Simulation summary

Crystal & Space group & Case & Method & Remark & Result \\
\hline
diamond-cubic germanium & Fd-3m, #227 & Ga$_{\mathrm{Ge}}$ center, q = -1 & HSE & - & onsite force constant Φ$_{ii}$ of the gallium atom along any direction 10.5 eV/Å² \\
N on O's site in amorphous In-Ga-Zn oxide (In:Ga:Zn = 1:2:1) & - & charge 0, with N bonded to Zn at 1.87 Å, Ga at 1.88 Å, Ga at 1.91 Å & r²SCAN & a learned potential made the glass & Bader partial charge on that nitrogen -1.16 e \\
PH3 adsorbed on Al/Co-terminated CoAl(110) & - & - & detailed balance with unit sticking on r²SCAN+rVV10//rev-vdW-DF2 & the same calculation in rev-vdW-DF2 missed its lab check on binding energies; the slab's lower magnetic state isn't used & log10 k$_{des}$ (s⁻¹) at 200 °C -3.9; log10 k$_{des}$ (s⁻¹) at 300 °C -0.6; log10 k$_{des}$ (s⁻¹) at 400 °C 1.8 \\
hexagonal silicon carbide & P6$_{3}$mc, #186 & (4,1) stacking fault on (0001), polytype 4H (Ramsdell), Zhdanov stacking sequence running towards the Si face & HSE06 on r²SCAN geometries & - & potential energy offset for electrons across the fault, cation-face side minus anion-face side -0.068 eV \\
amorphous indium zinc oxide with an atomic In:Zn ratio of 1:5 & - & O atom (bonded to 1 In and 3 Zn; 2.82 Å from the defect) at interstitial H (charge -1; as H on metal; nearest metals Zn at 1.7 Å, Zn at 1.7 Å, In at 2.7 Å, In at 3.0 Å and Zn at 3.0 Å) & r²SCAN & such values missed their lab check; a learned potential made the glass; usually not the lowest form at this charge & ¹⁷O quadrupolar coupling constant C_Q -2.10 MHz; asymmetry parameter η of the electric field gradient tensor 0.74 \\
isolated Ge⁰–Os⁰ atom pair & - & collision treated classically, repulsive wall only, lowest state found, as a function of relative translational energy & scalar-relativistic LDA & not checked against measurements & transport cross section at 100 eV 4.52 Å²; transport cross section at 300 eV 2.94 Å²; transport cross section at 1000 eV 1.68 Å²; transport cross section at 3000 eV 0.950 Å² \\
amorphous multicomponent oxide with In, Ga and Zn cations in a mole ratio of 1:1:4 & - & O atom (bonded to 1 Ga and 3 Zn; 3.88 Å from the defect) at interstitial H (charge +1; as a hydroxyl; nearest metals Zn at 2.3 Å, Ga at 2.5 Å, Zn at 2.5 Å, In at 2.6 Å and Zn at 2.9 Å) & LAK on r²SCAN geometries & such values missed their lab check; a learned potential made the glass; includes a lasting rearrangement of the glass & ¹⁷O quadrupolar coupling constant C_Q -2.85 MHz \\
pre-reaction complex in the gas-phase reaction of Si(CH$_{3}$)$_{3}$(OCH$_{3}$) with cyclo[OSiH$_{2}$OSiH$_{2}$] to give Si(CH$_{3}$)$_{3}$(OSiH$_{2}$OSiH$_{2}$OCH$_{3}$) & - & singlet; second reactant: a molecular model of a siloxane ring of two Si; surface modeled: silica & r²SCAN-D4//ωB97X-D3(BJ) & not checked against measurements & H$_{rel}$ (298 K, separated reactants as zero) -28.6 kJ/mol \\
gaseous Mn(O2CH)2 & - & name: bis(formato)manganese & B2GP-PLYP-D3(BJ)//ωB97X-D3(BJ) & not checked against measurements; spin-contaminated & IP_vert 10.68 eV \\
Si$_{2}$Cl$_{6}$ adsorbed on a clean amorphous InGaZnO$_{4}$ surface & - & coverage 0.86 per nm², reacted: split into Si2Cl5 (on O and Zn) and Cl (on Ga), 1 Si-Cl bond opened & RPBE-D3//r²SCAN+rVV10 & not checked against measurements; one small patch, and a learned potential made the glass; other products may be lower & energy of reactive adsorption from the gas phase, negative for exothermic adsorption -2.82 eV \\
tetragonal GeSi$_{3}$ & P-4m2, #115 & In$_{\mathrm{Ge}}$ center, atomically ordered alloy & r²SCAN with HSE06 band edges & may be too deep; only probably shallow; this method missed its lab check & (0/-) charge transition level above the VBM 0.04 eV; (0/-) charge transition level below the CBM 0.89 eV \\
pristine amorphous Al$_{2}$O$_{3}$ surface & - & ligand transfer O* + CCl4 → O-CCl3* + Cl*, which hands Cl to a top Al atom (originally bonded to 3 O), 1.11 nm^2 surface supercell & HSE06-D3(BJ)//r²SCAN+rVV10 & not checked against measurements; one patch of a glass that a learned potential made & energy barrier from the adsorbed state 0.74 eV; saddle-point energy relative to the separated reactants 0.01 eV; activation energy of the reverse reaction 2.57 eV; highest overall barrier between any state and a later state on the energy profile 0.74 eV \\
Hf$_{0.5}$Zr$_{0.5}$O$_{2}$ (polar orthorhombic Pca2₁) doped with La on 6.25% of the cation sublattice and charge-balanced by vacancies on 1.56% of O sites & - & (111) film with ε$_{xx}$ = ε$_{yy}$ = 0% in the film plane, one Hf$_{15}$Zr$_{15}$La$_{2}$O$_{63}$ SQS supercell, all polar units switched together via the tetragonal phase & GGA-PBEsol & not checked against measurements; the tetragonal structure is distorted & energy barrier to polarisation reversal, ΔE$_{b}$ 52.5 meV per formula unit; relative energy of the reversed state (initial state = 0, dopants not redistributed) 39.4 meV per formula unit; spontaneous polarization P$_{s}$ (half the switched charge along c) 47.8 μC/cm2 \\
adsorbed Cu 4-mer on O-modified Mo(110) (2×1 adlayer, θ = 1/2, threefold-coordinated sites) & - & most stable configuration found, no reaction with the surface & GGA-PBEsol & the same calculation in r2SCAN+rVV10 missed its lab check; a larger cell may hold a lower, longer shape & −E$_{form}$ per atom of the adsorbed cluster, relative to isolated adatoms (positive = stable) 0.25 eV; E$_{detach}$ (one atom to an isolated adatom) 0.18 eV; formation energy per metal atom (reference: bulk metal) 0.81 eV; binding energy per atom relative to free atoms (positive = bound) 3.26 eV \\
cubic boron arsenide & F-43m, #216 & N$_{\mathrm{i}}$ center, charge state -1, free-carrier scattering neglected, defect concentration 1 × 10²⁰ cm⁻³ & PBEsol (partly with r²SCAN force constants) + T-matrix and Boltzmann transport & the same calculation in r2SCAN missed its lab check on dopants that give free carriers; from a small supercell, whose images affect the defect strongly; rough, as an atom is too loosely held to be harmonic; rough, as it relaxed to another structure than r2SCAN's; that move may be an artifact of one k-point; rough, as its distortion may be an artifact of one k-point & average rate of phonon scattering by defects at 1.5 THz 0.15 ns⁻¹; average rate of phonon scattering by defects at 2 THz 1.1 ns⁻¹; average rate of phonon scattering by defects at 3 THz 13 ns⁻¹; average rate of phonon scattering by defects at 4 THz 40 ns⁻¹; average rate of phonon scattering by defects at 6 THz 43 ns⁻¹; average rate of phonon scattering by defects at 8 THz 39 ns⁻¹ \\
loss of one H atom from adsorbed CH$_{3}$CH(CH$_{3}$)OH to the Ir(111) surface, leaving CH$_{3}$CH(CH$_{3}$)O* and H*, at a fluorine precoverage of 11.6 atoms per nm² & - & cell cross-section 1.03 nm^2 & harmonic transition-state theory on rev-vdW-DF2 & this method missed its lab check on clean surfaces' barriers; any barrier to entering the layer is left out; may be too fast, as any rise to the separated fragments isn't counted & log₁₀ of the reaction probability per gas-surface collision at 300 °C, without blocking by the layer 0.0 \\
amorphous In2O3 & - & - & r²SCAN & a learned potential made the glass & average Bader net atomic charge of In 1.93 e; average Bader net atomic charge of O -1.29 e \\
a-Na$_{2}$Si$_{2}$O$_{5}$ & - & reaction Na-O + H2O → Na-OH + H-O of one molecule with one Na-O bond, lowest-lying among such bonds considered & PBE0-D3(BJ) on r²SCAN+rVV10 geometries & the same calculation in r2SCAN+rVV10 missed its lab check on reaction energies; a learned potential made the glass; the search is unsure in glasses with a metal; the product is barely a minimum & ΔE$_{r}$ with respect to the isolated gas molecule and the empty glass host (exothermic if < 0) -0.97 eV \\
COS/α-quartz SiO$_{2}$(0001), geminal silanol density 9.7 nm⁻² & - & intact molecule, surface coverage 0.70 nm^-2 & rev-vdW-DF2//r²SCAN+rVV10 & the same calculation in r2SCAN+rVV10 missed its lab check & energy of adsorption, negative when adsorption is favorable -0.19 eV \\
orthorhombic Ga$_{8}$Rh$_{3}$Y$_{3}$ & Immm, #71 & r²SCAN geometry, a < b < c setting & HSE & - & average carrier speed at the Fermi level 4.61 ×10⁵ m/s \\
monoclinic Hf$_{0.5}$Zr$_{0.5}$O$_{2}$, space group P21/c, doped with barium (3.12% of cation sites) and containing 1.56% compensating oxygen vacancies & - & fully relaxed, single Zr$_{16}$Hf$_{15}$BaO$_{63}$ SQS & r²SCAN+rVV10 & not checked against measurements & shortest pseudocubic lattice parameter 5.108 Å; middle pseudocubic lattice parameter 5.235 Å; pseudocubic long-axis length 5.281 Å \\
electron ionization of gaseous Ni(CO)$_{2}$(PF$_{3}$) with neutral loss of Ni(CO)$_{2}$ to leave PF$_{3}$⁺ and 2 free electrons & - & - & PBE0-D3(BJ)//ωB97X-D3(BJ) & not checked against measurements & minimum energy thermochemically required for the reaction at 0 K 12.50 eV \\
gas-phase dissociation Zn(NMe2)2 → Zn(NMe2) + NMe2 & - & - & r²SCAN-D4//ωB97X-D3(BJ) & not checked against measurements & D_0 2.73 eV \\
gaseous InCl(OH2)⁻ & - & doublet, in loosely held pieces, anion of: aquachloroindium & ωB97X-D3(BJ) & - & zero-point energy correction 0.658 eV; lowest harmonic vibrational frequency 65 cm⁻¹; highest ν$_{harm}$ 3765 cm⁻¹ \\
Si-N bond-breaking reaction between the SiON model cluster Si(OSiH$_{3}$)$_{3}$-NHSiH$_{3}$ and water in aqueous solution & - & model with 3 extra explicit waters, reacting associatively in pure water & ωB97M-V/SMD//B3LYP-D4 & this method missed its lab check; ωB97M-V's Si-N barriers are far below those from measured etch rates & electronic part (gas phase) of the Gibbs activation barrier at 25 °C 31.7 kJ/mol; continuum solvation contribution to ΔG‡ at 25 °C -11.5 kJ/mol; ΔZPVE term in ΔG‡ (25 °C) 4.8 kJ/mol; thermal enthalpy correction to ΔG‡ (excluding ZPE) at 25 °C -6.5 kJ/mol; entropic component of the activation free energy (−TΔS, 25 °C) 62.6 kJ/mol \\
amorphous In-Ga-Zn oxide (In:Ga:Zn = 4:2:3) & - & O atom (bonded to 1 Ga and 3 Zn; 2.72 Å from the defect) at an O vacancy holding one H (charge -1; as H on metal; the missing O was bonded to 2 In and 2 Zn; nearest metals In at 2.1 Å, Zn at 2.2 Å, Zn at 2.3 Å, In at 2.4 Å and In at 2.8 Å) & LAK on r²SCAN geometries & such values missed their lab check; a learned potential made the glass; it may ionize in a larger cell; metals trap two of the electrons, and in HSE06 such forms are almost never as stable as charge +1 & ¹⁷O quadrupolar coupling constant C_Q -1.64 MHz \\
the reaction CH3C(CH2)NH2* → CH2C(CH2)NH2* + H* on Al-terminated θ-CuAl2(001) & - & - & harmonic transition-state theory on r²SCAN+rVV10//rev-vdW-DF2 & the same calculation in rev-vdW-DF2 missed its lab check on barriers & log10 of the forward rate constant in s⁻¹ at 200 °C -3.1; log10 of the forward rate constant in s⁻¹ at 300 °C -0.2; log10 of the forward rate constant in s⁻¹ at 400 °C 1.9; log10 of the site-normalized backward rate constant in s⁻¹ at unit coverages, 300 °C 5.4; log10 of the reactive sticking coefficient at 300 °C -1.0 \\
H_O (one H on an O site) in amorphous In-Ga-Zn oxide with In:Ga:Zn = 1:4:1 & - & q = +1, H–Ga = 1.56 Å, nearest O at 2.83 Å from H & r²SCAN & a learned potential made the glass; this method's wavenumbers just missed their lab check & frequency of the highest harmonic H mode 1881 cm⁻¹; H Bader charge -0.40 e \\
5-atom iridium cluster on the (0001) surface of titanium & - & most stable configuration found, no reaction with the surface & r²SCAN+rVV10 & this method missed its lab check; a larger cell may hold a lower, longer shape; the slab's magnetism may be an artefact & −E$_{form}$ per atom of the adsorbed cluster, relative to isolated adatoms (positive = stable) 0.21 eV; E$_{detach}$ (one atom to an isolated adatom) 0.33 eV; formation energy per metal atom (reference: bulk metal) -0.67 eV; binding energy per atom relative to free atoms (positive = bound) 8.25 eV; dissociation energy into adsorbed 3-atom and 2-atom clusters 0.51 eV \\
the reaction RhCl(PF3)2* → Rh(PF3)2* + Cl* on Rh(211) & - & - & rev-vdW-DF2 & it probably has a faster way to split & d(Rh–Cl) at the transition state for the bond being cleaved 3.02 Å; ν$_{imag}$ of the transition state (magnitude, slab frozen) 55 cm⁻¹; net QTAIM charge on the adsorbate in the transition state -0.48 e; zero-point vibrational energy correction to the forward reaction barrier 0.00 eV \\
SiO2 on Si(001) (model 3) & - & Si atom (bonded to 1 F at 1.59 Å, 2 O at 1.62 to 1.63 Å and 1 Si at 2.28 Å; bonded to the added F; 0.4 Å into the amorphous SiO2 from the interface) at a regular Si-Si bond with added 2 F (charge 0; 0.6 Å into the Si from the interface) in a stack & HSE06 ΔSCF & atoms' shifts narrowly missed their lab check; one small model of the interface; atoms move off their sites; the frozen core made Si's shifts 12% too large in test molecules & Si 2p chemical shift relative to the same atom in the absence of the defect 1.23 eV \\
P4mm BaTiO$_{3}$(001) slab between two RuO$_{2}$-terminated SrRuO$_{3}$(001) electrodes held at the same potential & - & 17 cation planes thick, ending in BaO, cubic perovskite SrRuO3 strained to fit the film, abrupt single-domain model, at the interface that the polarization points away from & r²SCAN+rVV10 & not checked against measurements & interfacial O–Ru contact density (O in the film, Ru in the electrode) 6.4 per nm²; shortest O(film)–Ru(electrode) distance 1.97 Å; average O(film)–Ru(electrode) contact distance 1.97 Å; interfacial Ba–O contact density (Ba in the film, O in the electrode) 25.4 per nm²; shortest Ba(film)–O(electrode) distance 2.88 Å; average Ba(film)–O(electrode) contact distance 2.88 Å \\